rev-vdW-DF2 gives the band of the bend of OH bonded to Si (mixed with the bend of CH bonded to two C and Hf; Si-O stretch of O bonded to Hf and Si; the higher in wavenumber of 2 such; one mode per cell) at the reacting site after the step O-H* + Hf(MeCp)2Me(OMe) → O-Hf(MeCp)2(OMe)* + CH4 on α-cristobalite SiO2(101) slab bearing 4.9 single silanols (≡Si-OH) per square nanometer of surface (1.6 nm² cell) (remark: such values missed their lab check in r2SCAN+rVV10; the product may have lower forms) a harmonic wavenumber of 1042 cm-1.